| crystal | case | theory | remark | Ga 1s binding energy shift without final-state effects, relative to the Ga average in the defect-free film [eV] | Ga 1s binding energy shift without final-state effects, relative to the same atom in the absence of the defect [eV] |
|---|---|---|---|---|---|
| amorphous indium gallium oxide with an atomic In:Ga ratio of 1:1 | Ga atom (bonded to 5 O; 3.04 Å from the defect) at an O vacancy with one H 2.1 Å away (charge -1; as H on metal; the missing O was bonded to 2 In and 1 Ga; the metals nearest to the vacant site are Ga at 1.6 Å, In at 2.0 Å, In at 2.2 Å, In at 3.7 Å and Ga at 3.7 Å) | r²SCAN | not checked against measurements; a learned potential made the glass; it may ionize in a larger cell; metals trap two of the electrons, and in HSE06 such forms are almost never as stable as charge +1; without the cell's charged background, about 0.2 eV higher per unit of positive charge; with the core hole its sign may differ | 0.07 | -0.04 |
| amorphous indium gallium oxide with an atomic In:Ga ratio of 1:2 | Ga atom (bonded to 5 O; 3.14 Å from the defect) at an O vacancy holding two H (charge 0; as two H on metals; the missing O was bonded to 2 Ga; nearest metals Ga at 1.7 Å, Ga at 1.9 Å, Ga at 2.6 Å, In at 3.4 Å and In at 3.5 Å) | r²SCAN | not checked against measurements; a learned potential made the glass; includes a lasting rearrangement of the glass; with the core hole its sign may differ | -0.22 | -0.15 |
| amorphous gallium zinc oxide with an atomic Ga:Zn ratio of 2:1 | Ga atom (bonded to 4 O; 2.54 Å from the defect) at interstitial H (charge -1; as H on metal; nearest metals Ga at 1.6 Å, Ga at 2.5 Å, Zn at 2.6 Å, Ga at 2.9 Å and Ga at 3.1 Å) | r²SCAN | not checked against measurements; a learned potential made the glass; usually not the lowest form at this charge; without the cell's charged background, about 0.2 eV higher per unit of positive charge; with the core hole its sign may differ | -0.27 | -0.05 |
| amorphous indium gallium zinc oxide with an atomic ratio of In:Ga:Zn = 4:1:1 | Ga atom (neighbours O at 1.84, 1.85 and 1.87 Å; H at 1.59 Å; nearest metal Ga at 3.27 Å; 1.59 Å from the defect) at an O vacancy holding one H (charge +1; as H on metal; the missing O was bonded to 2 In and 1 Ga; nearest metals Ga at 1.7 Å, In at 2.4 Å, In at 2.6 Å, In at 3.3 Å and In at 3.6 Å) | r²SCAN | not checked against measurements; a learned potential made the glass; without the cell's charged background, about 0.2 eV higher per unit of positive charge; with the core hole its sign may differ | 0.22 | 0.44 |
| amorphous indium gallium oxide with an atomic In:Ga ratio of 1:5 | Ga atom (bonded to 5 O; to 4 O without the defect; 2.54 Å from the defect) at interstitial H (charge -1; as a hydroxyl; nearest metals Ga at 2.3 Å, Ga at 2.5 Å, Ga at 2.6 Å, Ga at 2.7 Å and Ga at 2.9 Å) | r²SCAN | not checked against measurements; a learned potential made the glass; metals trap two of the electrons, and in HSE06 such forms are almost never as stable as charge +1; includes a lasting rearrangement of the glass; without the cell's charged background, about 0.2 eV higher per unit of positive charge; with the core hole its sign may differ | -0.27 | -0.12 |
| amorphous In-Ga-Zn oxide (In:Ga:Zn = 2:3:1) | Ga atom (bonded to 4 O; 3.66 Å from the defect) at interstitial H (charge -1; as H on metal; nearest metals Ga at 1.5 Å, Ga at 2.5 Å, Ga at 2.7 Å, In at 2.9 Å and In at 3.2 Å) | r²SCAN | not checked against measurements; a learned potential made the glass; usually not the lowest form at this charge; without the cell's charged background, about 0.2 eV higher per unit of positive charge; with the core hole its sign may differ | -0.29 | -0.15 |
| amorphous gallium zinc oxide with an atomic Ga:Zn ratio of 5:1 | Ga atom (bonded to 4 O; 3.71 Å from the defect) at an O vacancy holding one H (charge -1; as H on metal; the missing O was bonded to 3 Ga; nearest metals Ga at 1.5 Å, Ga at 1.5 Å, Ga at 1.8 Å, Ga at 3.3 Å and Ga at 3.5 Å) | r²SCAN | not checked against measurements; a learned potential made the glass; metals trap two of the electrons; without the cell's charged background, about 0.2 eV higher per unit of positive charge; with the core hole its sign may differ | 0.20 | -0.07 |
| amorphous indium gallium zinc oxide with an atomic ratio of In:Ga:Zn = 1:2:1 | Ga atom (neighbours O at 1.87, 1.88, 2.12 and 2.16 Å; H at 1.59 Å; nearest metal Zn at 3.00 Å; 1.59 Å from the defect) at an O vacancy holding one H (charge +1; as H on metal; the missing O was bonded to 1 In and 2 Ga; nearest metals Ga at 1.8 Å, In at 2.3 Å, Zn at 2.8 Å, Zn at 2.8 Å and Zn at 3.1 Å) | r²SCAN | not checked against measurements; a learned potential made the glass; without the cell's charged background, about 0.2 eV higher per unit of positive charge; with the core hole its sign may differ | 0.14 | 0.05 |
| amorphous form of Ga2O3 | Ga atom (bonded to 4 O; 3.96 Å from the defect) at an O vacancy (charge +2; the missing O was bonded to 3 Ga; nearest metals Ga at 1.9 Å, Ga at 2.2 Å, Ga at 2.9 Å, Ga at 3.0 Å and Ga at 3.2 Å) | r²SCAN | not checked against measurements; a learned potential made the glass; includes a lasting rearrangement of the glass; without the cell's charged background, about 0.2 eV higher per unit of positive charge; with the core hole its sign may differ | 0.59 | 0.32 |
| amorphous In-Ga-Zn oxide (In:Ga:Zn = 1:3:6) | Ga atom (bonded to 4 O; 3.40 Å from the defect) at interstitial H (charge -1; as H on metal; nearest metals Zn at 1.6 Å, Zn at 1.7 Å, Zn at 2.9 Å, Zn at 3.1 Å and Zn at 3.2 Å) | r²SCAN | not checked against measurements; a learned potential made the glass; usually not the lowest form at this charge; includes a lasting rearrangement of the glass; without the cell's charged background, about 0.2 eV higher per unit of positive charge; with the core hole its sign may differ | -0.02 | -0.11 |
| amorphous indium gallium zinc oxide with an atomic ratio of In:Ga:Zn = 2:1:3 | Ga atom (bonded to 4 O; 3.58 Å from the defect) at an O vacancy holding two H (charge 0; as two H on metals; the missing O was bonded to 1 Ga and 3 Zn; nearest metals Zn at 1.9 Å, Zn at 2.0 Å, Zn at 2.5 Å, Ga at 3.2 Å and Zn at 3.3 Å) | r²SCAN | not checked against measurements; a learned potential made the glass; with the core hole its sign may differ | -0.23 | -0.02 |
| amorphous indium gallium oxide with an atomic In:Ga ratio of 2:1 | Ga atom (bonded to 4 O; 3.86 Å from the defect) at an O vacancy holding two H (charge 0; as two H on metals; the missing O was bonded to 1 In and 2 Ga; nearest metals Ga at 1.9 Å, Ga at 2.0 Å, In at 2.5 Å, In at 3.1 Å and In at 3.3 Å) | r²SCAN | not checked against measurements; a learned potential made the glass; with the core hole its sign may differ | 0.18 | 0.15 |
| amorphous indium gallium zinc oxide with an atomic ratio of In:Ga:Zn = 1:4:1 | Ga atom (bonded to 4 O; 3.33 Å from the defect) at an O vacancy holding one H (charge -1; as H on metal; the missing O was bonded to 2 Ga; nearest metals Ga at 1.9 Å, Ga at 2.3 Å, Zn at 2.6 Å, Ga at 2.9 Å and Zn at 3.0 Å) | r²SCAN | not checked against measurements; a learned potential made the glass; metals trap two of the electrons, and in HSE06 such forms are almost never as stable as charge +1; without the cell's charged background, about 0.2 eV higher per unit of positive charge; with the core hole its sign may differ | -0.07 | -0.04 |
| amorphous indium gallium zinc oxide with an atomic ratio of In:Ga:Zn = 1:1:2 | Ga atom (bonded to 4 O; 2.80 Å from the defect) at interstitial H (charge +1; as a hydroxyl; nearest metals Zn at 2.4 Å, Zn at 2.6 Å, Ga at 2.6 Å, In at 2.8 Å and Ga at 2.8 Å) | r²SCAN | not checked against measurements; a learned potential made the glass; without the cell's charged background, about 0.2 eV higher per unit of positive charge; with the core hole its sign may differ | 0.24 | 0.20 |
| amorphous indium gallium zinc oxide with an atomic ratio of In:Ga:Zn = 3:1:1 | Ga atom (bonded to 5 O; 3.81 Å from the defect) at an O vacancy with one H 2.2 Å away (charge -1; as H on metal; the missing O was bonded to 4 In; the metals nearest to the vacant site are In at 1.8 Å, In at 2.0 Å, In at 2.4 Å, In at 2.6 Å and In at 3.7 Å) | r²SCAN | not checked against measurements; a learned potential made the glass; it may ionize in a larger cell; metals trap two of the electrons, and in HSE06 such forms are almost never as stable as charge +1; without the cell's charged background, about 0.2 eV higher per unit of positive charge; with the core hole its sign may differ | -0.07 | -0.10 |
| amorphous indium gallium oxide with an atomic In:Ga ratio of 3:1 | Ga atom (bonded to 5 O; 3.57 Å from the defect) at interstitial H (charge +1; as a hydroxyl; nearest metals In at 2.5 Å, In at 2.7 Å, In at 2.9 Å, In at 3.2 Å and In at 3.3 Å) | r²SCAN | not checked against measurements; a learned potential made the glass; without the cell's charged background, about 0.2 eV higher per unit of positive charge; with the core hole its sign may differ | 0.03 | -0.04 |